Computed values

The B–Hf complex (BAl–HfAl) in w-aluminum nitride (charge -1) was studied in r²SCAN (remark: such values missed their lab check, which had only other elements; the ground state's spin is unsure), where its Al 2p binding energy shift relative to defect-free bulk in the initial-state approximation (single atom 4.5 Å from the defect centre) equals -1.04 eV and its Al 2p binding energy shift relative to defect-free bulk in the initial-state approximation (single atom 5.0 Å from the defect centre) equals -1.06 eV.

Interstitial Ir in alpha-Al2O3 in R-3c (charge +1) was studied in r²SCAN (remark: such values missed their lab check, which had only other elements), where its Al 2p binding energy shift relative to defect-free bulk in the initial-state approximation (single atom 2.2 Å from the defect centre) equals 0.02 eV, its Al 2p binding energy shift relative to defect-free bulk in the initial-state approximation (single atom 2.4 Å from the defect centre) equals 0.67 eV, its mean initial-state Al 2p binding energy shift of 2 atoms at 2.7 Å from the defect centre, relative to the pristine crystal equals 0.45 eV, its Al 2p binding energy shift relative to defect-free bulk in the initial-state approximation (single atom 2.8 Å from the defect centre) equals 0.41 eV, its Al 2p binding energy shift relative to defect-free bulk in the initial-state approximation (single atom 2.9 Å from the defect centre) equals 0.49 eV and its Al 2p binding energy shift relative to defect-free bulk in the initial-state approximation (single atom 3.0 Å from the defect centre) equals 0.52 eV.